{"formula": "MgZnBi", "case": "Sb substituting for Bi in a sheet, 1 in 8", "xc": "HSE06 hybrid DFT", "calculated energy gap between occupied and unoccupied states [eV]": 0.000}
{"formula": "orthorhombic MgPd3O6", "sg": "Cmmm, orthorhombic", "case": "substitutional Li on the Mg site, substituted fraction x = 1/4", "xc": "vdW-DF-C09", "calculated energy gap between occupied and unoccupied states [eV]": 0.000}
{"formula": "monoclinic Pb2Sn4S3Se3", "sg": "P2/m, monoclinic", "xc": "rev-vdW-DF2", "calculated energy gap between occupied and unoccupied states [eV]": 0.000}
{"formula": "monoclinic PdGeS3", "sg": "C2/m, monoclinic", "case": "substitutional Bi on the Ge site, substituted fraction x = 1/6", "xc": "DD-r²SCANH", "calculated energy gap between occupied and unoccupied states [eV]": 1.087, "M_tot per cell [Bohr magnetons]": 1, "highest spin moment of any atom [Bohr magnetons]": 0.258}
{"formula": "orthorhombic PdCuGaO4", "sg": "Imma, orthorhombic", "xc": "r²SCAN+rVV10", "calculated energy gap between occupied and unoccupied states [eV]": 0.197}
{"formula": "ZrPtSe4", "sg": "C2/m", "case": "neutral Pt interstitial, 36-atom cell", "xc": "r²SCAN-L", "calculated energy gap between occupied and unoccupied states [eV]": 0.037}
{"formula": "In7RuSb8", "sg": "Fmm2", "case": "close pair", "xc": "TM", "calculated energy gap between occupied and unoccupied states [eV]": 0.070}
{"formula": "trigonal CaMgS2O8", "sg": "P-3m1, trigonal", "case": "substitutional Au on the Mg site, substituted fraction x = 1/6", "xc": "revM06", "calculated energy gap between occupied and unoccupied states [eV]": 4.365, "M_tot per cell [Bohr magnetons]": 1, "highest spin moment of any atom [Bohr magnetons]": 0.755}